HSE06 at r2SCAN's lattice predicts that the F–N complex ($\mathrm{F_{O}}$–$\mathrm{N_{O}}$) in wurtzite zinc oxide (P6$_3$mc) (defect charge 0, Cs point symmetry) has an average N–Zn bond length (4 bonds of the defect N, 72-site supercell, single k-point) of 1.906 Å and an average F–Zn bond length (3 bonds of the defect F, 72-site supercell, single k-point) of 2.129 Å.